First-principles data

r2SCAN predicts that a dilute Br solute in Ta3C (space group R-3m) has a ΔH_sol(Br on C site) of 4.55 eV, a heat of solution of bromine on the carbon sublattice at the solubility limit of 6.04 eV and a ΔV per Br-for-C substitution of 14.3 Å³.